Computed values

Ca2YHfAs4 [P2/m] by r2SCAN meta-GGA → absorptive part of the interband relative permittivity at 3 eV 5.3, absorptive part of the interband relative permittivity at 5 eV 9.7
Ba2Pd5Sn4 [Fmmm] by r2SCAN meta-GGA → unscreened Drude plasma energy 3.62 eV, minimum unscreened plasma energy over polarizations 3.11 eV, lowest bulk plasmon energy 10.95 eV, plasmonic quality factor −ε1/ε2 at 633 nm 0.13, solar absorptance of an opaque sample 45 %, light transmittance τv of a 10 nm layer 41 %
C5Fe11Mo6 [C2/m] by r2SCAN meta-GGA → plasma frequency ωp 2.25 eV, Fermi velocity vF (rms) 1.94 ×10⁵ m/s, ρλ 20.3 ×10⁻¹⁶ Ω m², plasma frequency along the direction where it is lowest 2.19 eV, maximum plasma energy ħω_p 2.36 eV, ρ × λ (best axis) 18.7 ×10⁻¹⁶ Ω m²
Cr2F8LiMn [Cmm2] by r²SCAN+U → me*[001] 2.9 mₑ, electron effective mass me* along the a direction 8.9 mₑ, electron effective mass along the b axis 12 mₑ